{"formula": "rubidium lithium molybdate", "sg": "Cc, No. 9", "xc": "r²SCAN", "remark": "signs depend on the cell's orientation", "electronic contribution to the electro-optic coefficient r62 [pm/V]": 0.68, "electronic contribution to the electro-optic coefficient r33 [pm/V]": 0.90, "electronic contribution to the electro-optic coefficient r53 [pm/V]": -0.56, "electronic contribution to the electro-optic coefficient r31 [pm/V]": -0.56, "electronic contribution to the electro-optic coefficient r51 [pm/V]": -0.48, "electronic contribution to the electro-optic coefficient r23 [pm/V]": -0.33}
{"formula": "CuGeON", "sg": "Pmc21", "xc": "r²SCAN", "remark": "signs depend on the cell's orientation", "electronic contribution to the electro-optic coefficient r23 [pm/V]": 0.77, "electronic contribution to the electro-optic coefficient r33 [pm/V]": -1.24, "electronic contribution to the electro-optic coefficient r42 [pm/V]": 0.67, "electronic contribution to the electro-optic coefficient r51 [pm/V]": 0.33, "electronic contribution to the electro-optic coefficient r13 [pm/V]": 0.30}
{"formula": "o-phosphorus pentoxide", "xc": "r²SCAN", "remark": "signs depend on the cell's orientation", "electronic contribution to the electro-optic coefficient r42 [pm/V]": -0.22, "electronic contribution to the electro-optic coefficient r51 [pm/V]": -0.27, "electronic contribution to the electro-optic coefficient r33 [pm/V]": -0.31, "electronic contribution to the electro-optic coefficient r13 [pm/V]": -0.26, "electronic contribution to the electro-optic coefficient r23 [pm/V]": -0.21}
{"formula": "LaGeSbO₆", "sg": "P312, No. 149", "xc": "r²SCAN", "remark": "signs depend on the cell's orientation", "electronic contribution to the electro-optic coefficient r22 [pm/V]": 0.29, "electronic contribution to the electro-optic coefficient r41 [pm/V]": 0.00}
{"formula": "GaInZnTe₃S", "sg": "P1, No. 1", "xc": "r2SCAN and r2SCAN+rVV10", "remark": "signs depend on the cell's orientation", "electronic contribution to the electro-optic coefficient r52 [pm/V]": -4.18, "electronic contribution to the electro-optic coefficient r41 [pm/V]": -4.14, "electronic contribution to the electro-optic coefficient r63 [pm/V]": -4.21, "electronic contribution to the electro-optic coefficient r22 [pm/V]": -0.56, "electronic contribution to the electro-optic coefficient r53 [pm/V]": -0.31, "electronic contribution to the electro-optic coefficient r21 [pm/V]": 0.66}
{"formula": "C₄H₈ClLiO₂", "sg": "P2₁2₁2₁, No. 19", "xc": "r2SCAN and r2SCAN+rVV10", "remark": "signs depend on the cell's orientation", "electronic contribution to the electro-optic coefficient r63 [pm/V]": -0.02, "electronic contribution to the electro-optic coefficient r52 [pm/V]": -0.02, "electronic contribution to the electro-optic coefficient r41 [pm/V]": -0.02}
{"formula": "VLaCa₂N₄", "sg": "Pmn2₁, No. 31", "xc": "r²SCAN", "remark": "signs depend on the cell's orientation", "electronic contribution to the electro-optic coefficient r33 [pm/V]": -1.68, "electronic contribution to the electro-optic coefficient r23 [pm/V]": 0.81, "electronic contribution to the electro-optic coefficient r13 [pm/V]": 0.94, "electronic contribution to the electro-optic coefficient r51 [pm/V]": 1.01, "electronic contribution to the electro-optic coefficient r42 [pm/V]": 0.76}
{"formula": "GeSiON2", "sg": "Cm", "xc": "r²SCAN", "remark": "signs depend on the cell's orientation", "electronic contribution to the electro-optic coefficient r13 [pm/V]": 0.44, "electronic contribution to the electro-optic coefficient r33 [pm/V]": -0.75, "electronic contribution to the electro-optic coefficient r51 [pm/V]": 0.43, "electronic contribution to the electro-optic coefficient r11 [pm/V]": 0.50, "electronic contribution to the electro-optic coefficient r23 [pm/V]": 0.58, "electronic contribution to the electro-optic coefficient r42 [pm/V]": 0.52}
{"formula": "wurtzite CdTe", "sg": "P63mc", "xc": "r2SCAN and r2SCAN+rVV10", "remark": "signs depend on the cell's orientation", "electronic contribution to the electro-optic coefficient r33 [pm/V]": -5.24, "electronic contribution to the electro-optic coefficient r13 [pm/V]": 2.21, "electronic contribution to the electro-optic coefficient r51 [pm/V]": 2.17}
{"formula": "TiP₂Se₆", "sg": "R3, No. 146", "xc": "r2SCAN and r2SCAN+rVV10", "remark": "signs depend on the cell's orientation", "electronic contribution to the electro-optic coefficient r22 [pm/V]": -0.44, "electronic contribution to the electro-optic coefficient r33 [pm/V]": -1.49, "electronic contribution to the electro-optic coefficient r41 [pm/V]": 0.00, "electronic contribution to the electro-optic coefficient r13 [pm/V]": 0.05, "electronic contribution to the electro-optic coefficient r11 [pm/V]": -0.04, "electronic contribution to the electro-optic coefficient r51 [pm/V]": 0.08}
{"formula": "MgIn2Te4", "sg": "I-4", "xc": "r2SCAN and r2SCAN+rVV10", "remark": "signs depend on the cell's orientation", "electronic contribution to the electro-optic coefficient r63 [pm/V]": -4.99, "electronic contribution to the electro-optic coefficient r41 [pm/V]": -4.87, "electronic contribution to the electro-optic coefficient r51 [pm/V]": 0.82, "electronic contribution to the electro-optic coefficient r13 [pm/V]": 0.84}
{"formula": "HfAg₂F₆", "sg": "P-62m, No. 189", "xc": "r²SCAN", "remark": "signs depend on the cell's orientation", "electronic contribution to the electro-optic coefficient r11 [pm/V]": 0.62}
{"formula": "Zn₂GeTe₄", "sg": "I-42m, No. 121", "xc": "r2SCAN and r2SCAN+rVV10", "remark": "signs depend on the cell's orientation", "electronic contribution to the electro-optic coefficient r41 [pm/V]": 7.00, "electronic contribution to the electro-optic coefficient r63 [pm/V]": 7.33}
{"formula": "Ag2WS4", "sg": "P-42m", "xc": "r2SCAN and r2SCAN+rVV10", "remark": "signs depend on the cell's orientation", "electronic contribution to the electro-optic coefficient r41 [pm/V]": -0.82, "electronic contribution to the electro-optic coefficient r63 [pm/V]": -0.66}
{"formula": "aluminum selenide", "sg": "Cc, No. 9", "xc": "r2SCAN and r2SCAN+rVV10", "remark": "signs depend on the cell's orientation", "electronic contribution to the electro-optic coefficient r33 [pm/V]": -2.47, "electronic contribution to the electro-optic coefficient r21 [pm/V]": -1.73, "electronic contribution to the electro-optic coefficient r62 [pm/V]": -1.70, "electronic contribution to the electro-optic coefficient r23 [pm/V]": 1.09, "electronic contribution to the electro-optic coefficient r11 [pm/V]": 1.62, "electronic contribution to the electro-optic coefficient r42 [pm/V]": 1.05}
{"formula": "MgCaBaSbP", "sg": "Cmc2₁, No. 36", "xc": "r2SCAN and r2SCAN+rVV10", "remark": "signs depend on the cell's orientation", "electronic contribution to the electro-optic coefficient r33 [pm/V]": 1.98, "electronic contribution to the electro-optic coefficient r13 [pm/V]": -0.11, "electronic contribution to the electro-optic coefficient r42 [pm/V]": -0.07, "electronic contribution to the electro-optic coefficient r23 [pm/V]": -0.07, "electronic contribution to the electro-optic coefficient r51 [pm/V]": -0.11}
{"formula": "CuAl5S8", "sg": "F-43m", "xc": "r²SCAN", "remark": "signs depend on the cell's orientation", "electronic contribution to the electro-optic coefficient r41 [pm/V]": -0.64}
{"formula": "ordered WSe₁.₅S₀.₅", "sg": "P-6m2, No. 187", "xc": "r2SCAN and r2SCAN+rVV10", "remark": "signs depend on the cell's orientation", "electronic contribution to the electro-optic coefficient r22 [pm/V]": 0.17}
{"formula": "ZnSrBaP₂", "sg": "Cmc2₁, No. 36", "xc": "r2SCAN and r2SCAN+rVV10", "remark": "signs depend on the cell's orientation", "electronic contribution to the electro-optic coefficient r33 [pm/V]": 0.36, "electronic contribution to the electro-optic coefficient r23 [pm/V]": 0.54, "electronic contribution to the electro-optic coefficient r13 [pm/V]": -0.11, "electronic contribution to the electro-optic coefficient r51 [pm/V]": -0.11, "electronic contribution to the electro-optic coefficient r42 [pm/V]": 0.53}
{"formula": "BiYCa₂O₆", "sg": "R3, No. 146", "xc": "r²SCAN", "remark": "signs depend on the cell's orientation", "electronic contribution to the electro-optic coefficient r33 [pm/V]": 1.42, "electronic contribution to the electro-optic coefficient r22 [pm/V]": -1.62, "electronic contribution to the electro-optic coefficient r13 [pm/V]": -0.75, "electronic contribution to the electro-optic coefficient r51 [pm/V]": -0.78, "electronic contribution to the electro-optic coefficient r11 [pm/V]": -0.60, "electronic contribution to the electro-optic coefficient r41 [pm/V]": 0.00}
{"formula": "Mg3WN4", "sg": "Pmn21", "xc": "r²SCAN", "remark": "signs depend on the cell's orientation", "electronic contribution to the electro-optic coefficient r13 [pm/V]": -0.67, "electronic contribution to the electro-optic coefficient r51 [pm/V]": -0.65, "electronic contribution to the electro-optic coefficient r33 [pm/V]": 0.17, "electronic contribution to the electro-optic coefficient r42 [pm/V]": -0.63, "electronic contribution to the electro-optic coefficient r23 [pm/V]": -0.68}
{"formula": "sulvanite-type Cu3TaS4", "sg": "P-43m", "xc": "r²SCAN", "remark": "signs depend on the cell's orientation", "electronic contribution to the electro-optic coefficient r41 [pm/V]": 0.79}
{"formula": "GaInS₃", "sg": "P6₁, No. 169", "xc": "r²SCAN", "remark": "signs depend on the cell's orientation", "electronic contribution to the electro-optic coefficient r33 [pm/V]": 1.38, "electronic contribution to the electro-optic coefficient r13 [pm/V]": -0.54, "electronic contribution to the electro-optic coefficient r51 [pm/V]": -0.52, "electronic contribution to the electro-optic coefficient r41 [pm/V]": 0.00}
{"formula": "VLiCs₂O₄", "sg": "Cmc2₁, No. 36", "xc": "r²SCAN", "remark": "signs depend on the cell's orientation", "electronic contribution to the electro-optic coefficient r13 [pm/V]": -1.33, "electronic contribution to the electro-optic coefficient r51 [pm/V]": -1.34, "electronic contribution to the electro-optic coefficient r33 [pm/V]": 0.94, "electronic contribution to the electro-optic coefficient r23 [pm/V]": 0.35, "electronic contribution to the electro-optic coefficient r42 [pm/V]": 0.35}